Calculated properties

Task: estimate the RPBE//rev-vdW-DF2 result for the CH<sub>3</sub>C(C)CHC(CH)CH<sub>3</sub> adsorbate on Ru(10-15) (remark: the same calculation in rev-vdW-DF2 missed its lab check).
Answer: formation energy w.r.t. CH<sub>4</sub>(g) + H<sub>2</sub>(g) 7.29 eV

Q: What does r²SCAN give for a boron substitutional on magnesium neighboring a boron substitutional on magnesium in B1 MgO (ground-state structure at each charge state q) (remark: not checked against measurements)?
A: The (0/-1) charge transition level above the VBM is 5.37 eV, the pressure dependence of the (0/-1) level above E<sub>V</sub>, d(E<sub>T</sub> − E<sub>V</sub>)/dP is 48 meV/GPa and the pressure coefficient of the (0/-1) transition level relative to the conduction band, as depth below the CBM is 13 meV/GPa.

Q: What does r²SCAN give for iron at an interstitial site in zinc-blende BP (remark: a lower state may be missing)?
A: The unpaired-electron count n<sub>unp</sub> at a net charge of +1 is 3, the unpaired-electron count n<sub>unp</sub> at a net charge of 0 is 2, the local magnetic moment on the Fe atom in charge state +1, within its PAW sphere is 2.13 Bohr magnetons and the local magnetic moment on the Fe atom in charge state 0, within its PAW sphere is 1.61 Bohr magnetons.

Task: estimate the r²SCAN ΔSCF result for an O atom (neighbours Ga at 1.89 Å (which has 4 O), In at 2.12 Å (3 O), In at 2.15 Å (5 O); 3.39 Å from the defect) at an O vacancy (charge 0; the missing O was bonded to 2 In and 2 Zn; nearest metals In at 1.5 Å, Zn at 2.3 Å, In at 2.3 Å, Zn at 3.3 Å and Ga at 3.4 Å) in reduced-density amorphous InGaZnO<sub>4</sub> (ρ = 5.24 g cm⁻³) (remark: not checked against measurements; a learned potential made the glass).
Answer: XPS chemical shift ΔE<sub>b</sub> of the O 1s level relative to its mean in the defect-free film -0.21 eV

Q: What does PBE0-D3(BJ)//ωB97X-D3(BJ) give for dissociative electron ionisation of an isolated TeH molecule into Te⁺, neutral H and 2 outgoing electrons (remark: not checked against measurements)?
A: The E<sub>th</sub> (thermochemical, 0 K) is 11.70 eV.

Task: estimate the DD-r²SCAN result for carbon at an interstitial site in β-Si<sub>3</sub>N<sub>4</sub> (spin state with total moment 1 μB for defect charge +1 and 2 μB for defect charge 0, metastable form of the defect at charge +1) (remark: one vibration describes it poorly; such values missed their lab check).
Answer: energy of the effective phonon mode at charge +1, 1D configuration coordinate for the +1/0 transition 99 meV, Huang–Rhys factor S for relaxation in charge state 0 from the geometry of charge state +1 36 and energy of the effective phonon mode at charge 0, 1D configuration coordinate for the +1/0 transition 76 meV

Task: estimate the HSE06 on r²SCAN geometries result for the 12 Ga atoms in amorphous In-Ga-Zn oxide (In:Ga:Zn = 1:1:4) (defect-free, quenched sample 1) (remark: such values missed their lab check; a learned potential made the glass).
Answer: mean abs(C_Q) of Ga-71 over all sites 16.2 MHz and ⟨abs(C_Q)⟩ of ⁷¹Ga over the 11 sites with 4 Ga–O bonds each 15.7 MHz

Q: What does transition-state theory on r²SCAN+rVV10 (no better than guessing on published processes) give for the initial uptake of bis(ethylcyclopentadienyl)ruthenium after the inhibitor 1,2-ethanedithiol (100 Pa; a full layer wherever it stays) on bare Ru(0001) versus methylated amorphous SiO<sub>2</sub> (a model of SiOCH), with 2.8 Si-CH<sub>3</sub> and 1.4 OH per nm² (precursor gas at 10 Pa) (remark: this method missed its lab check on sticking probabilities; first steps on ideal surfaces, not a film's selectivity; one patch of a glass that a learned potential made; the slab may have a lower form; this approach missed its lab check on selectivity; uptake on Ru(0001) is rough; uptake on SiOCH may be too high)?
A: The log10 of the Ru(0001)/SiOCH uptake rate ratio at 250 °C is 11.1 and the log10 of the Ru(0001)/SiOCH uptake rate ratio at 350 °C is 8.5.

Q: What does ωB97M-V/C-PCM//B3LYP-D4 with no outer waters give for the aqueous equilibrium [Ru(H2O)6]³⁺ + C6H5O7³⁻ ⇌ [Ru(C6H5O7)(H2O)3] + 3 H2O (ligand, in any protonation state: citrate) (remark: the same calculation in ωB97M-V/SMD missed its lab check)?
A: The log K for binding at 25 °C is 63.1.

Task: estimate the RPBE on rescaled rev-vdW-DF2 geometries result for F in place of one Si atom 3.2 Å below the Si-terminated Mo3Si(110) surface (remark: the same calculation in rev-vdW-DF2 missed its lab check on pure metals).
Answer: formation energy of substitutional F on the Si site relative to HF(g) − 1/2 H<sub>2</sub>(g) and Si(s) 5.20 eV

Task: estimate the r²SCAN result for an In atom (with a share of the trapped electrons; neighbours O at 2.05, 2.12 and 2.16 Å; nearest metal Ga at 2.69 Å; 1.92 Å from the defect) at an O vacancy (charge 0; the missing O was bonded to 1 In, 1 Ga and 1 Zn; nearest metals Ga at 1.5 Å, In at 1.9 Å, Zn at 2.5 Å, Ga at 3.4 Å and Zn at 3.5 Å) in amorphous 2:1:1 indium-gallium-zinc oxide (remark: not checked against measurements; a learned potential made the glass; with the core hole its sign may differ).
Answer: initial-state ΔBE(In 1s) vs. the In mean in the defect-free film 0.14 eV and initial-state chemical shift of the In 1s XPS binding energy from the same atom's defect-free value 0.37 eV

Task: estimate the r²SCAN ΔSCF on r²SCAN+rVV10 geometries result for a surface O atom (bonded to Si, and to Hf of the adsorbate; 0.1 Å above the adsorbate-free surface's top heavy atom) beside the adsorbed product of the step O-Hf(MeCp)2(OMe)* + NH3 → O-Hf(MeCp)2(NH2)* + MeOH (earlier: Hf(MeCp)2Me(OMe) binds at O-H and loses Me as CH4) on α-cristobalite SiO2(101) with 4.9 single silanols per nm² (coverage 0.61 per nm²) (remark: its lab check passed, but had no case like this; the product may have lower forms).
Answer: E<sub>B</sub>(O 1s) (adsorbate-free surface E<sub>vac</sub> = 0, calibrated to one experimental line) 536.29 eV, O 1s BE shift from the substrate signal -1.69 eV, O 1s BE shift from the substrate line (initial-state part only) -0.93 eV and O 1s XPS shift due to final-state effects, measured from the substrate's own peak -0.76 eV

Task: estimate the binary-encounter-Bethe (BEB) theory on Hartree-Fock orbitals with an ωB97M-V threshold result for gaseous RhCl2(OH) (name: dichloro(hydroxo)rhodium) (remark: not checked against measurements; Hartree-Fock's electronic state may differ from DFT's; a ground state's spin is unsure).
Answer: total EI cross section (12 eV) 0.230 Å², total EI cross section (15 eV) 1.31 Å², total EI cross section (20 eV) 3.92 Å², total EI cross section (30 eV) 7.73 Å², total EI cross section (50 eV) 11.1 Å² and total EI cross section (70 eV) 12.0 Å²

Task: estimate the r²SCAN ΔSCF on r²SCAN+rVV10 geometries result for a surface Si atom (bonded to 2 Si, and to N of the adsorbate; 3.4 Å below the adsorbate-free surface's top heavy atom) beside reacted NF3 (split into N (on Si) and 3 × F (on Si)) on Si(100)-(2×1), with one Cl on each dimer atom (coverage 0.85 per nm²) (remark: other products may be lower).
Answer: E<sub>B</sub>(Si 2p3/2) (adsorbate-free surface E<sub>vac</sub> = 0, calibrated to one experimental line) 105.46 eV, Si 2p3/2 BE shift from the substrate signal 0.53 eV, Si 2p3/2 BE shift from the substrate line (initial-state part only) 0.22 eV and Si 2p3/2 XPS shift due to final-state effects, measured from the substrate's own peak 0.31 eV

Task: estimate the r²SCAN on r²SCAN+rVV10 geometries result for a nonpolar o-phase (Pbcn) HfO<sub>2</sub> (110) film with 4 layers of metal ions and vacuum on both sides (Miller indices referred to a 4.9 × 5.7 × 5.2 Å cell, 3 H<sub>2</sub>O adsorbed per 39 Å² surface cell on each side) (remark: not checked against measurements; some molecules are loosely bound and turn easily; sensitive to the arrangement of H).
Answer: abs. face-to-face vacuum-level offset 0.01 eV

Q: What does transition-state theory on rev-vdW-DF2//r²SCAN+rVV10 give for the reaction Ru(EtCp)2 → C14H17Ru* + H* (by C-H scission; Ru(EtCp)2 = bis(ethylcyclopentadienyl)ruthenium) at a full inhibitor layer of butanal (bound by butanal → C4H7O* + ½ H2; 6.1 per nm²) on bare Co(0001) slab (1.47 nm² periodic slab, gas held at 10 Pa) (remark: not checked against measurements; a structure isn't fully relaxed; from a constrained structure, not a true saddle; the inhibitors move aside, over an unknown barrier; with estimated vibrations)?
A: The Arrhenius activation energy referenced to the adsorbed state at 250 °C is 4.11 eV, the log10 of the first-order rate constant for reaction of the adsorbed species, in s⁻¹, at 250 °C is -26.5 and the log10 of the reactive uptake coefficient at 250 °C is -41.5.